Computed values

When Cu on Mo's site in 3R-MoS2 (space group R3m) is calculated with r2SCAN+rVV10, the nearest-neighbour distance d$_{NN}$ of Cu (neighbour: S), charge -2 is 2.28 Å and the distance of the Cu atom from the lattice site, charge -2 is 0.57 Å.
When MoNi$_3$ (space group #59) (with the a axis shorter than b) is calculated with r2SCAN with spin–orbit coupling (remark: not checked against measurements), the spin-summed Fermi surface area is 29.1 Å⁻², the Fermi velocity averaged over the Fermi surface is 3.17 ×10⁵ m/s and the Fermi-level DOS per atom is 0.784 states/(eV atom).
We ran ωB97M-V/C-PCM//B3LYP-D4 on water-induced Ge–O bond scission in aqueous GeCl(OH)$_2$-OGeH$_3$ (a molecular model of GeO$_2$) (3 further explicit waters, in pure water, associative path) (remark: this method missed its lab check) and found that its free energy of the product complex with respect to the isolated reactants at 25 °C is 20.9 kJ mol⁻¹.
We ran ωB97M-V without VV10//ωB97X-D3(BJ) on gaseous GaF3(SMe2) (name: (dimethyl sulfide)trifluorogallium) and found that its μ is 6.57 D.
We ran rev-vdW-DF2 on an adlayer of CO on Pt(111) (1.29 nm² cell) and found that its work function at a coverage of 7.0 per nm² is 6.19 eV, its average QTAIM (Bader) charge per adsorbate at 7.0 nm⁻² is -0.06 e, its work function at a coverage of 9.3 per nm² is 6.39 eV, its average QTAIM (Bader) charge per adsorbate at 9.3 nm⁻² is -0.09 e, its work function at a coverage of 11.7 per nm² is 6.02 eV and its average QTAIM (Bader) charge per adsorbate at 11.7 nm⁻² is -0.08 e.
When the reaction Si-O + NH3 → Si-NH2 + H-O of one molecule with one Si-O bond in organosilicate glass (SiCOH) with CH3/Si = 2/3 (Si$_{27}$C$_{18}$O$_{45}$H$_{54}$ model) (at one 1.63 Å bond picked for a low product, with the attacked Si bonded to 3 O and 1 C, and the leaving O to 2 Si at an angle of 138° to the bond) is calculated with rev-vdW-DF2 on r2SCAN+rVV10 geometries (remark: barely checked against measurements; the glass is a bond-switching model; probably about 0.2 eV too low, to judge by coupled cluster on molecules), the barrier height ΔE‡ relative to the infinitely separated molecule and glass is 0.87 eV and the ΔE‡ relative to the molecule's lowest minimum beside the bond is 0.52 eV.
We ran PBE0-D3(BJ)//ωB97X-D3(BJ) on dissociative electron ionisation of an isolated SnHI$_2$ molecule giving neutral SnHI, I⁺ and 2 outgoing electrons (remark: not checked against measurements) and found that its thermodynamic threshold energy at 0 K is 11.86 eV.
We ran HSE06-D3(BJ)//r2SCAN+rVV10 on the reaction H* + H* → H2(g) (recombinative desorption) at two bonded surface atoms (Si-H and Si-H) on Si(110)-H surface (1.25 nm² cell) (remark: r2SCAN+rVV10 missed its lab check on barriers) and found that its E$_{act}$ is 2.83 eV and its E$_b$,rev referenced to the adsorbed products is 0.67 eV.
We ran DD-r2SCAN on an oxygen divacancy in MgO (in its lowest form at each charge) (remark: not checked against measurements) and found that its P$_{min}$ (q = 0), lowest principal value of the elastic dipole tensor P$_{ij}$ (P > 0 for expansion) is 4.3 eV, its middle principal value of the elastic dipole tensor P$_{ij}$ at q = 0 (positive = expands the crystal) is 4.5 eV and its maximum eigenvalue of the elastic dipole tensor P$_{ij}$ for q = 0 (positive = expansive) is 4.7 eV.
We ran r2SCAN+rVV10 on polar orthorhombic (space group No. 29) ZrO$_2$ co-substituted with Y (6.25% of cation sites) and Ga (6.25% of cation sites) plus compensating O-site vacancies (3.12% of O sites) (stress-free, one quasi-random Zr28Y2Ga2O62 cell) and found that its effective coordination number of yttrium is 6.8, its average length of bonds to Y is 2.282 Å, its effective coordination number of zirconium is 6.5, its average length of bonds to Zr is 2.136 Å, its effective coordination number of gallium is 5.0 and its average length of bonds to Ga is 1.969 Å.
We ran transition-state theory on optB88-vdW//r2SCAN+rVV10 on the reaction [C6H5S]* + HfCl4 → Cl* + [C6H5S]HfCl3 at a full inhibitor layer of benzenethiol (bound by PhSH + OH* → C6H5S* + H2O; 4.2 per nm²) on amorphous HfO2 with 6.7 OH per nm² (1.19 nm² cell, gas at 10 Pa) (remark: not checked against measurements; in the adsorbed product the ligand only bridges to the surface; one patch of a glass that a learned potential made; other bonds change too; with estimated vibrations) and found that its lg(k$_{rev}$/s⁻¹), T = 250 °C is 4.5, its Arrhenius desorption energy E$_{des}$ of the gaseous product, T = 250 °C is 0.99 eV and its log10(k$_{des}$/s⁻¹) of the gaseous product at 250 °C is 10.1.
When Ti-substituted Pca2₁ Hf$_{0.5}$Zr$_{0.5}$O$_2$, 6.25% of cation sites ((111) film at +1% biaxial strain, one quasi-random Hf15Zr15Ti2O64 cell, uniform polarization reversal through the tetragonal structure) is calculated with r2SCAN+rVV10 (remark: this method missed its lab check; real films switch at far lower fields), the intrinsic E$_c$ from the steepest slope of the path (forward) is 10.0 MV/cm and the intrinsic switching field from the maximum slope of the energy path, backward is 15.3 MV/cm.